Calculated properties

Ru2Al3 (I4/mmm), Sc on Ru's site, rich limits set by the pure elements or spontaneous vacancies, ignoring other compounds
functional: DFT (r2SCAN)
remark: not checked against measurements
Sc impurity formation energy in the Ru-rich limit, referenced to bulk Sc: 1.41 eV
Sc impurity formation energy in the Al-rich limit, referenced to bulk Sc: -0.50 eV

silicon, substitutional zinc adjacent to nickel in an interstitial position, charge -1, spin 1/2, about Cs symmetry, nucleus: Si with 1 Ni at 2.32 Å, 3 Si at 2.33 to 2.36 Å and 1 Zn at 2.52 Å, 2.32 Å from the atom with the most spin, mean of 2 alike
functional: r2SCAN on HSE06 geometries
Voronoi spin population of the atom: 0.127 electrons

diniobium nitride (No. 162), one added atom of tantalum, on a Nb site, having kicked out the Nb atom
functional: DFT (r2SCAN)
Ta Bader charge: 0.97 e
magnetic moment on the Ta atom: 0 Bohr magnetons
relaxation volume: 19.6 Å3
closest Ta-N contact: 2.13 Å

baddeleyite (zirconia), substitutional selenium on the oxygen site, O sublattice position coordinated by 3 Zr atoms, mean separation 2.09 Å, total spin magnetization 0 μB (charge state +2), 1 μB (charge state +1), metastable state of the +2 defect
functional: hybrid DFT (HSE06)
remark: it has rearranged away from the named sites; one charge is never the lowest (negative U)
total mass-weighted distortion ΔQ (+2/+1): 4.78 amu^½ Å
ΔR_max between charge states +2 and +1: 0.41 Å

MgZn₇Se₈ (No. 216), substitutional nickel on the zinc site, ordered alloy, 24g site, 4 Se nearest neighbours at a mean 2.46 Å, under the growth conditions most favourable to the defect, Δμ_Ni = -0.33 eV, Δμ_Zn = -1.31 eV
functional: r2SCAN with HSE06 band edges
remark: a lower state may be missing; the defect may not keep this charge in a larger cell; not checked against measurements
defect formation energy of the +2 charge state for E_F at the valence band edge: 0.74 eV

hafnium (No. 194), boron in an interstitial position, in equilibrium with B₂H₆ and H₂ at 1 bar each, compound phases excluded
functional: RPBE on rescaled r2SCAN geometries
remark: the same calculation in r2SCAN missed its lab check on heats of solution; beyond the dilute limit, so only a formal value
log10 of the boron solubility (atoms per host atom) at 100 °C: 13.6
log10 of the boron solubility (atoms per host atom) at 400 °C: 9.8
log10 of the boron solubility (atoms per host atom) at 800 °C: 8.2

stibnite Sb2S3 (Pnma), interstitial Na
functional: DD-RSH-CAM
remark: the carriers may be the host's own; a lower state may be missing; a further charge may be stable; this method missed its lab check
sole stable charge state: 1 e

anatase titanium dioxide, substitutional cobalt on the titanium site, net magnetization 3 μB (q = 0), 4 μB (q = -1), metastable geometry for q = 0
functional: DFT (r2SCAN)
remark: the same atoms are lower as another defect; a lower electronic state was found; the host also self-traps holes; such energies were too low in their lab check
vertical hole photoionization energy of the defect in charge state 0: 1.86 eV

Rh(acac)3* → Rh(acac)2* + acac* on B-precovered Rh(211) (11.2 B/nm²), 1.78 nm² cell, acac: acetylacetonate
functional: optB88-vdW//rev-vdW-DF2
remark: the same calculation in rev-vdW-DF2 missed its lab check on clean surfaces' barriers; DFT didn't follow the whole path
transition-state energy referenced to the vapour-phase reactant: -1.51 eV

non-crystalline In-Zn oxide of metal composition In:Zn = 1:5, Zn atom (neighbours O at 1.96, 1.96, 2.02 and 2.04 Å; nearest metal Zn at 3.10 Å; 2.66 Å from the defect) at interstitial H (charge +1; as a hydroxyl; nearest metals Zn at 2.4 Å, Zn at 2.4 Å, Zn at 2.5 Å, Zn at 2.6 Å and Zn at 2.7 Å)
functional: DFT (r2SCAN)
remark: such values missed their lab check; a learned potential made the glass; includes a lasting rearrangement of the glass
⁶⁷Zn NQCC (C_Q): -14.5 MHz
electric-field-gradient (EFG) asymmetry η: 0.77

Si₄O₅N₂/Si(001), Si dangling bond (backed by three Si, a model of the Pb1 centre) with Sb in place of the Si near the interface, 1.1 Å deep in Si, measured from interface 2
functional: HISS
remark: one site in one model; not checked against measurements
passivation reaction energy (negative if exothermic) exchanging atoms with rhombohedral Sb and Si (Fermi level at mid-gap of Si): -0.76 eV

zirconium disilicide (No. 63), Pᵢ migration, parallel to [100], the direction of highest diffusivity, in P2 gas at 1 bar, treated as a dilute solid solution with no compound phases, at equilibrium P replaces one Si and pushes it off its site
functional: r2SCAN+rVV10 + harmonic transition-state theory on rescaled r2SCAN geometries and vibrations
remark: not checked against measurements; one saddle of the network is mostly a move of host atoms, with an assumed prefactor; a lower path may have been missed
log₁₀[Φ/(atoms m⁻¹ s⁻¹)] at 100 °C: -22.5
log₁₀[Φ/(atoms m⁻¹ s⁻¹)] at 400 °C: -4.7
log₁₀[Φ/(atoms m⁻¹ s⁻¹)] at 800 °C: 3.6

C at the Σ5 (001) twist grain boundary in fcc Ir, interstitial, 1.35 solute atoms per nm²
functional: LAK + Landauer transport
remark: the same calculation in r2SCAN missed its lab check on pure metals' clean boundaries; may not be converged
additional specific resistance due to the solute: 0.004 fΩ m²
specific resistance (resistance × area): 0.627 fΩ m²
average probability of electron reflection: 55.5 %
Landauer–Büttiker conductance per unit area: 0.8854 ×10¹⁵ S/m²

CHOH adsorbed on Mo(321) already carrying 5.4 I adatoms per square nanometre, slab area 1.11 × 10⁻¹⁴ cm² per cell
functional: rev-vdW-DF2
remark: this method missed its lab check on clean surfaces
formation energy relative to CH₄(g), H₂O(g) and H₂(g): 1.75 eV
ΔΔE_ads vs. clean surface (positive = weaker binding): 0.84 eV

clean InN(11-20), reaction Ga(CH3)3(g) → Ga(CH3)2* + CH3* (dissociative adsorption; Ga(CH3)2 goes to the N atom and CH3 to the In atom) at two bonded surface atoms (bare In and bare N), 1.40 nm² cell
functional: transition-state theory on rev-vdW-DF2//r2SCAN+rVV10
remark: r2SCAN+rVV10 missed its lab check on barriers; a barrierless path may exist
log10 k_ads→TS (k in s⁻¹) at 400 °C: 12.1
log10 k_ads→TS (k in s⁻¹) at 550 °C: 12.3

Li-doped rocksalt ZnO with 8.33% cation substitution and charge-compensating vacancies on 4.17% of the oxygen sites, cell and ions relaxed to zero stress, single Zn₄₄Li₄O₄₆ SQS cell
functional: r2SCAN+rVV10
remark: not checked against measurements
unit-cell parameter a: 4.246 Å

platinum dialuminide (No. 225), argon in an interstitial position, Ar on the Pt site with that Pt pushed off-site, p(Ar) = 1 bar, provided no compound forms
functional: PBEsol on rescaled r2SCAN geometries
remark: not checked against measurements; the lowest interstitial has a host atom off its site, which may take a high barrier to reach; in the undisturbed crystal it would dissolve less, bind to vacancies much more strongly and perhaps move faster
log10 of the argon solubility (atoms per host atom) at 100 °C: -66.8
log10 of the argon solubility (atoms per host atom) at 400 °C: -39.6
log10 of the argon solubility (atoms per host atom) at 800 °C: -26.9

CH₄* → CH₃* + H* elementary reaction on Si-terminated NiSi₂ ((111) facet) with a CH₃ precoverage of 5.2 per nm², slab area 1.15 × 10⁻¹⁴ cm² per cell
functional: rev-vdW-DF2
remark: this method missed its lab check on clean surfaces' barriers
activation barrier relative to the adsorbed reactant: 1.73 eV
activation barrier for the back reaction starting from separately adsorbed products: 1.80 eV
transition-state energy referenced to the vapour-phase reactant: 1.57 eV
E_TS(covered) − E_TS(clean), both relative to the gas phase: 0.07 eV

beta-silicon nitride, substitutional niobium on the silicon site
functional: G₀W₀@r2SCAN + r2SCAN relaxation energies
remark: less sure for a partly filled d or f shell; a charge may not be stable; an unsure finite-size correction; the carriers may be the host's own; the host's gap may be too narrow; not converged with the cell's size; not checked against measurements
transition level ε(4−/3−) measured from the VBM: 5.92 eV

non-crystalline In-Ga oxide of metal composition In:Ga = 1:5, O atom (bonded to 4 Ga at 1.96 to 2.19 Å), pristine, quenched model 3
functional: r2SCAN with semicore states
remark: such values missed their lab check; a learned potential made the glass
¹⁷O quadrupole coupling C_Q (eQV_zz/h): -2.07 MHz

zinc telluride, hydrogen in an interstitial position, total magnetization (μB): 0 for q = +1, 1 for q = 0
functional: DFT (r2SCAN)
remark: one charge is never the lowest (negative U)
total mass-weighted distortion ΔQ (+1/0): 4.21 amu^½ Å
ΔR_max between charge states +1 and 0: 0.29 Å

zinc oxide, substitutional silver on the zinc site adjacent to the oxygen vacancy, charge 0, spin 1/2, about Cs symmetry, nucleus: O with 4 Zn at 1.94 to 1.99 Å, 3.5 Å from the atom with the most spin, mean of 2 alike
functional: r2SCAN on HSE06 geometries
remark: this charge is never the stable one
¹⁷O quadrupole coupling constant: -0.79 MHz
Voronoi spin population of the atom: 0.029 electrons

surface reaction SiH₄_ad → SiH₃_ad + H_ad on Si-terminated TaSi₂(101̄2) in the presence of 17.7 coadsorbed Ta per nm², slab area 1.53 × 10⁻¹⁴ cm² per cell
functional: harmonic transition-state theory on RPBE//rev-vdW-DF2
remark: an adsorbed state may be short-lived; it may split as it lands; the layer has a lower arrangement that the search missed
base-10 logarithm of the forward reaction rate constant in s⁻¹ at 200 °C: 12.4
base-10 logarithm of the forward reaction rate constant in s⁻¹ at 300 °C: 12.5
base-10 logarithm of the forward reaction rate constant in s⁻¹ at 400 °C: 12.6

amorphous In-Ga-Zn oxide (In:Ga:Zn = 1:3:6), Zn atom (bonded to 4 O; 2.74 Å from the defect) at interstitial H (charge -1; as H on metal; nearest metals Zn at 1.6 Å, Zn at 1.9 Å, Zn at 2.7 Å, Ga at 2.9 Å and Zn at 3.3 Å)
functional: HSE06 on r2SCAN geometries
remark: such values missed their lab check; a learned potential made the glass; usually not the lowest form at this charge; includes a lasting rearrangement of the glass
⁶⁷Zn NQCC (C_Q): 19.3 MHz

Cu(100) clean surface, reaction H2O → OH* + H* (dissociative adsorption), slab model with a 1.01 nm² lateral cell
functional: r2SCAN+rVV10
d(H–O) at the TS (bond cleaved): 1.38 Å
lower bound on the imaginary mode frequency at the first-order saddle point: 1262 cm-1

the reaction CHNH* → CNH* + H* on Al-terminated NiAl(100)
functional: rev-vdW-DF2
remark: not checked against measurements
reaction energy E_rxn, non-interacting separate adsorbates: 0.52 eV

HZO (No. 7), substitutional carbon on the oxygen site, before capture: O site, 2 Hf + 2 Zr at d̄ = 2.19 Å, after capturing an electron: O site, 2 Hf + 2 Zr at d̄ = 2.19 Å, M = 0 μB (q = +4), 1 μB (q = +3), metastable at q = +3
functional: hybrid DFT (HSE06)
remark: it has rearranged away from the named sites; the host also self-traps holes; from an extrapolated curve; such barriers missed their lab check, and real ones can be far lower
Marcus hole-capture barrier, q = +3: 1.86 eV

molybdenum disulfide, Mo recoil, 2H, bonded to 6 S, 150-atom periodic cell, 0 K, lattice optimised with r2SCAN+rVV10, four-index PKA direction [-0.32 1 -0.68 -0.47], 16° from the closest bond, path 0.7 Å from the S atom lying 2.3 Å ahead, E_R = 22.6 eV (single run)
functional: r2SCAN molecular dynamics
potential energy relative to the perfect crystal at 766.52 fs: 13.16 eV
potential energy relative to the perfect crystal at 1146.71 fs: 9.71 eV

wurtzite GaN (P63mc), Be on Ga's site next to Si on Ga's site, charge 0, Cs symmetry, atom: the defect's Si, with 4 N as neighbours
functional: DFT (r2SCAN)
largest principal self-force constant with all other atoms frozen: 32.0 eV/Å²
self-force constant along the middle principal axis with the rest of the lattice frozen: 29.3 eV/Å²
smallest eigenvalue of the on-site force-constant matrix with all other atoms held fixed: 26.7 eV/Å²

exit-channel complex of the gas-phase ligand exchange NbBr₅ + Al(N(CH₃)₂)3 → Nb(N(CH₃)₂)Br₄ + Al(N(CH₃)₂)2Br, spin multiplicity 1
functional: PW6B95-D3(BJ)//ωB97X-D3(BJ)
remark: not checked against measurements
relative enthalpy at 298 K (vs. separated reactants): -145.9 kJ/mol

amorphous SiO2 with 4.1 OH per nm², band of the bend of OH bonded to Si (the lower in wavenumber of 2 such; 2 modes per cell) at the reacting site after the step O-H* + SiMe3(NEt2) → O-SiMe2(NEt2)* + CH4, 1.5 nm² cell
functional: DFT-PBEsol
remark: such values missed their lab check in r2SCAN+rVV10; one small patch, and a learned potential made the glass; the product may have lower forms
intensity-weighted band centre (harmonic): 1113 cm-1

amorphous In-Zn oxide (In:Zn = 1:1), Zn atom (bonded to 4 O; 3.69 Å from the defect) at interstitial H (charge -1; as H on metal; nearest metals Zn at 1.7 Å, Zn at 1.8 Å, Zn at 2.8 Å, Zn at 3.1 Å and In at 3.5 Å)
functional: DFT (r2SCAN)
remark: such values missed their lab check; a learned potential made the glass; usually not the lowest form at this charge
⁶⁷Zn NQCC (C_Q): 21.5 MHz
electric-field-gradient (EFG) asymmetry η: 0.87